[r²SCAN on r²SCAN+rVV10 geometries] free-standing (101) slab of tetragonal (P42/nmc) HfO2 with 6 cation layers, indexed on a 3.6 × 3.6 × 5.2 Å cell, bare, doped with 1 N for O and 1 F for O per 45 Å² cell, dopants in the middle layers (remark: not checked against measurements; the doped film is only metastable): solution energy (taking up HF and NH3 and giving off H2O) = 2.012 eV per N, magnitude of the change in the vacuum-level step ΔE_vac due to doping = 0.10 eV